Calculated properties

r2SCAN+U+rVV10 gives MnO₃Tc (R3̄, rhombohedral) a magnetization M of 0.40 μB/atom. DFT (r2SCAN) gives IrO₆SrTc (P3̄1c, trigonal) a formation energy per atom of -1.72 eV/atom. r2SCAN+rVV10 predicts that Cl₆ReRu (P3̄1m, trigonal) has a maximum atomic magnetic moment μ_max of 1.58 Bohr magnetons, a μ0M of 0.00 T and a FM stabilisation energy against the most favourable competing order of -112 meV per magnetic atom. DFT (LDA) gives Si₃Ta₃Ti₂ (P6₃/mcm, hexagonal) (compare: mixture) a DFT-LDA atomic volume of 14.80 Å3/atom, a formation energy in the local density approximation of -0.695 eV/atom and a LDA max. site moment of 0.00 Bohr magnetons. DFT (r2SCAN) predicts that BaF₆Ni (R3̄m, rhombohedral) has a computed band gap of 2.20 eV. DFT (r2SCAN) gives CsO₆UV (P2₁/c, monoclinic) a computed band gap of 2.43 eV. DFT-PBE predicts that RbGd2F7 (C2/m) has a crystal density of 4.78 g/cc, a formation energy with respect to competing phases of 3 meV atom⁻¹ and a cohesive energy Ec of 5.45 eV/atom. DFT-PBE gives B₃Pr (P2/m, monoclinic) (ISPIN = 1) a crystal density of 5.48 g/cc and a total density of states (TDOS) at EF of 0.33 per eV per atom. hybrid DFT (HSE06) predicts that InLu₃O₆ (R3, rhombohedral) has a magnetization M of 0.00 μB/atom. r2SCAN+rVV10 predicts that a K self-interstitial in KN₃Si₂ (C2/c, monoclinic) has a binding energy of a single interstitial K atom of -5.41 eV, an intercalation voltage for one added K atom of -5.41 V and a difference in total cell magnetic moment (with minus without one interstitial K atom) of 0.00 Bohr magnetons. DFT-PBE predicts that perovskite-type BRh₃Tm has a formation energy per atom of -0.82 eV/atom. PBEsol+DMFT at 600 K, paramagnetic predicts that Mn₂O₃ (Fdd2, orthorhombic) (double counting: following, kelvin: 600) has a gap in the paramagnetic DMFT spectral function of 2.0 eV, a largest long-lived local moment of the paramagnet along a single axis from dynamical mean-field theory of 3.9 Bohr magnetons and a largest unscreened (instantaneous) local moment along one axis within DMFT of 3.99 Bohr magnetons. In experiments on Mn2O3 (ζ, perovskite, P-1), the band gap is 0.45 eV (direct). DFT-PBE gives Heusler GdPd₂Sn a crystal density of 10.12 g/cc, a formation energy with respect to competing phases of 29 meV atom⁻¹, a cohesive energy Ec of 4.39 eV/atom and a total density of states (TDOS) at EF of 0.56 per eV per atom. DFT (r2SCAN) gives Ruddlesden-Popper Sr2HfO4 (I4/mmm) a crystal density of 6.51 g/cc, a formation energy with respect to competing phases of 25 meV atom⁻¹ and a cohesive energy Ec of 6.48 eV/atom. r2SCAN+rVV10 gives Br₂FLu (P6₃/mmc, hexagonal) a formation energy per atom of -2.83 eV/atom. r2SCAN+rVV10 predicts that Br₁₂Li₅Tl₃ (P1, triclinic) has a volume of 26.8 Å3/atom.